compound & symmetry & system & method & remark & result \\
\hline
CsTeSe3 & P21/c & (001) surface, 19.6 Å film & HSE06 hybrid DFT & - & mean NN distance 2.650 angstrom; slab thickness d between the centres of the outermost atoms 18.94 angstrom; minimum atomic pair distance r$_{min}$ 2.348 angstrom \\
ordered ZrPtSn$_{0.25}$Ge$_{0.25}$Si$_{0.5}$ & Pm & - & MACE-MPA-0 (machine-learned potential) & - & heat of formation -0.99 eV atom⁻¹ \\
ordered Ta$_{0.125}$Nb$_{0.875}$As$_{0.375}$P$_{0.625}$ & C2 & neutral V$_{P}$ defect (site 3 of 3), 32-atom supercell, referenced to the pure elements & DFT (PBEsol) & - & energy of formation 4.78 eV \\
Mg3Y3PtAgAl & P-6 & - & r2SCAN meta-GGA & - & mean atomic volume 22.8 Å3/atom \\
YAsS & Pnma & (010) surface, d$_{slab}$ = 9.4 Å & DFT-LDA & doubtful: it includes the strain energy of another functional's geometry & γ$_{surf}$ 1.50 J m⁻² \\
HfTiPd & Pnma & - & SevenNet-0 (machine-learned potential) & - & heat of formation -0.49 eV atom⁻¹ \\
Sr3MgIn & Cmcm & (001) surface, 8.7 Å film & DFT-LDA & - & work function 2.07 eV \\
Sc2Hf2Co3 & R-3m & Zr substituting for Sc, 1 in 8 & DFT (PBEsol) & - & density of states N(E) averaged over approximately E$_F$ ± 0.4 eV 0.707 states/eV per atom \\
GdCuGe & P63/mmc & - & DFT (PBEsol) & - & calculated bandgap 0.00 eV \\
YCo$_2$AlC & Cmcm & (100) surface, d$_{slab}$ = 5.7 Å & r2SCAN meta-GGA & - & γ$_{surf}$ 2.30 J m⁻² \\
Rh$_4$Co & I4/mmm & - & r2SCAN meta-GGA & - & density of states N(E) averaged over approximately E$_F$ ± 0.4 eV 1.175 states/eV per atom; spin polarization around the Fermi energy -7.90 %; largest single-site spin moment (m$_{max}$) 2.104 μB \\
Ti$_2$RuCoSi$_2$ & Pmn2$_1$ & (100) surface, d$_{slab}$ = 5.7 Å & HSEsol & - & density of states N(E) averaged over approximately E$_F$ ± 0.2 eV 0.309 states/eV per atom \\
BeZn$_2$Te$_3$ & Imm2 & (100) surface, d$_{slab}$ = 8.4 Å & r2SCAN meta-GGA & - & electron affinity 3.07 eV \\
Ti$_4$CuNi & P4/mmm & - & BEEF-vdW & - & mean atomic volume 15.2 Å3/atom \\
Na$_2$UO$_3$ & C2/m & (010) surface, d$_{slab}$ = 15.3 Å & DFT (PBEsol) & - & γ$_{surf}$ 1.15 J m⁻² \\
BaPtAl$_2$ & Cmcm & (001) surface, d$_{slab}$ = 14.6 Å & HSE12s & - & density of states N(E) averaged over approximately E$_F$ ± 0.2 eV 0.501 states/eV per atom \\